Simulation summary

2H-MoTe₂:P (P63/mmc, 6.25% Te-site substitution, [P] = 1.6×10²¹ cm⁻³) (bulk layered crystal, periodic array of neutral dopants, at the undoped r2SCAN+rVV10 lattice, no spin-orbit coupling) was studied in LAK on r2SCAN+rVV10 geometries (remark: not checked against measurements; its carriers are neither clearly free nor bound), where its energy of the conduction valley at K relative to the band edge (undoped host) equals 0.171 eV, its change on doping in the energy of the conduction valley at K relative to the band edge equals -0.129 eV and its depth of the valence valley at K below the valence band edge (undoped host) equals 0.025 eV. 2H-MoTe2 (P63/mmc) with Re on 4.17% of the Mo sites (5.4×10²⁰ cm⁻³) (bulk layered crystal, periodic array of neutral dopants, at the undoped r2SCAN+rVV10 lattice, site symmetry mm2, no spin-orbit coupling) was studied in LAK on r2SCAN+rVV10 geometries (remark: not checked against measurements; another form is close in energy, and other methods may prefer it), where its energy of the conduction valley at K relative to the band edge (undoped host) equals 0.172 eV, its change on doping in the energy of the conduction valley at K relative to the band edge equals -0.033 eV, its depth of the valence valley at K below the valence band edge (undoped host) equals 0.025 eV and its change on doping in the depth of the valence valley at K below the valence band edge equals -0.015 eV.